Computed values

AM05 run on LiFeP2O7 (space group P2_1), ferromagnetic finished: net spin moment = 0.5 Bohr magnetons per atom
DFT-PBEsol run on Co2HfWO8 (space group Amm2) (remark: not the ground state) finished: net spin moment = 0.7 Bohr magnetons per atom